Q: What does r2SCAN+rVV10 give for a loss peak (mostly the O-H stretch of weakly hydrogen-bonded OH bonded to Si) in the infrared difference spectrum (after less before, reacting groups only, field normal to the surface, 20 cm-1 line width) of the step Mg-O-H* + HfCl4 → Mg-O-HfCl3* + HCl (earlier: MgCp2 binds at O-H and loses Cp as CpH, then H2O replaces the grafted group's Cp with OH, releasing CpH) on hydroxylated α-cristobalite SiO<sub>2</sub>(101) (single silanols, 4.9 OH/nm²) (computational cell 1.6 nm² in area) (remark: not checked against measurements; other bonds also changed, which the equation doesn't show; the product may have lower forms)?
A: The integrated IR intensity of a single line as high as the loss peak, per cell is 10 km/mol.